Simulation summary

cubic cobalt monosilicide (space group P2$_{1}$3), freestanding 1.77 nm thick membrane with (111) surface orientation, made, 28 atomic layers, unlike faces with the top one Co-terminated and cut 0.71 Å above the next Si layer
functional: r2SCAN meta-GGA
remark: this method missed its lab check on elements' work functions; magnetic here, unlike the bulk, perhaps spuriously
average work function of the top and bottom surfaces: 4.87 eV

Pd2Al3 (space group P-3m1), free-standing 0.64 nm diameter [10-10] nanowire, 15 atoms per repeat, as Al9Pd6
functional: r2SCAN meta-GGA
remark: this method missed its lab check on elements' work functions; partly reconstructed from the ideal cut
electron work function: 4.30 eV

clean (100) surface of cubic TaN after uptake of 1.3 H atoms/nm², 0.77 nm² cell
functional: rev-vdW-DF2//r2SCAN+rVV10
remark: the starting surface has a lower form
φ: 3.93 eV
work function change upon surface modification: 0.42 eV